Simulation summary

At the TASK level, interstitial O near the interface of amorphous HfO2 on amorphous SiO2 (6.0 Å into the amorphous HfO2 from interface 1, bonded to 2 O at charge +2, bonded to 3 Hf at charge -2) (remark: one site in one model; the same calculation in HSE06 missed its lab check) shows a +2/+1 CTL referenced to the VBM of amorphous HfO2 of 0.71 eV and a +1/0 CTL referenced to the VBM of amorphous HfO2 of 0.77 eV.
According to r2SCAN, Pb on Zn's site in wurtzite ZnO [P63mc] (neutral) has a Pb–O distance to the 3 nearest O neighbors of 2.30 Å, a harmonic lead–oxygen stretch constant for the 3 closest oxygen atoms of 6.2 eV/Å², a distance between Pb and its 4th closest O neighbour of 2.37 Å and a Pb–O stretching force constant for the 4th nearest O atom of 4.4 eV/Å².
According to r2SCAN, an O atom (bonded to 2 In and 2 Zn; 2.77 Å from the defect) at an O vacancy (charge +2; the missing O was bonded to 2 In, 1 Ga and 1 Zn; nearest metals In at 2.3 Å, Zn at 2.5 Å, Ga at 2.8 Å, In at 2.8 Å and Ga at 3.0 Å) in amorphous InGaZnO_x (In/Ga/Zn molar ratio 1/1/2) (remark: such values missed their lab check; a learned potential made the glass) has a ¹⁷O C_Q of 1.69 MHz and an electric field gradient asymmetry parameter of 0.54.
According to r²SCAN+rVV10//rev-vdW-DF2, the reaction Co(iPr-amd)2* → Co(CH3CH(CH3)NC(CH3)NC(CH3)CH3)(iPr-amd)* + H* on Co/Si-terminated CoSi(100) precovered with 14.1 Si per nm² (1.56 nm² cell, iPr-amd: N,N'-diisopropylacetamidinate) (remark: the same calculation in rev-vdW-DF2 missed its lab check on clean surfaces' barriers; the surface itself rearranges; DFT didn't follow the whole path; the slab's lower magnetic state isn't used; may be bound too weakly, as this method favours another spin) has an Ea from the adsorbed reactant of 1.49 eV and a transition-state energy relative to the gas-phase reactant of -0.19 eV.
At the one-shot HSE06 on r²SCAN+rVV10 orbitals and geometries level, a free-standing (110) film of 8 cation layers cut from monoclinic (P21/c) Hf0.5Zr0.5O2 (Hf and Zr in alternate planes, with 1 HCl taken up on each face per 38 Å² cell) (remark: not checked against measurements; sensitive to the arrangement of H) shows an IE shift vs. bare film (from bulk Ev, avg. of both faces) of 2.02 eV.
At the LDA level, rock salt AlN with Zn on 4.17% of the cation sites and Ge on 4.17% of the cation sites (stress-free, one quasi-random Al44Zn2Ge2N48 cell) (remark: not checked against measurements) shows an a of 4.029 Å.
According to optB88-vdW//rev-vdW-DF2, CC(O)CHC(CF2)O adsorbed on Al/Cu-terminated η2-CuAl(001) (axes b < c < a) (remark: the same calculation in rev-vdW-DF2 missed its lab check) has an E_f (vs. CH4(g), H2O(g), HF(g), H2(g)) of 6.25 eV.
At the r2SCAN level, the Si_{Ga}–V_{As} complex in CuAu-I ordered InGaAs2 (mostly random alloy modeled as a (001) monolayer superlattice of In and Ga, 0 charge state, Cs point symmetry) shows a ⟨d(Si–As)⟩ (defect Si, 3 neighbors, 64-site cell, 1 k-point) of 2.471 Å and a total spin moment m_spin of 0 μB.